Computed values

a pair of neutral H and Fe atoms in vacuum (lowest electronic state found, classical scattering, repulsive part of the potential, vs. center-of-mass energy) was studied in scalar-relativistic MP2 (remark: not checked against measurements; less sure, as one determinant describes the pair poorly), where its momentum transfer cross-section σ_mt at a collision energy of 100 eV equals 0.739 Å², its momentum transfer cross-section σ_mt at a collision energy of 300 eV equals 0.347 Å², its momentum transfer cross-section σ_mt at a collision energy of 1000 eV equals 0.121 Å² and its momentum transfer cross-section σ_mt at a collision energy of 3000 eV equals 0.0346 Å².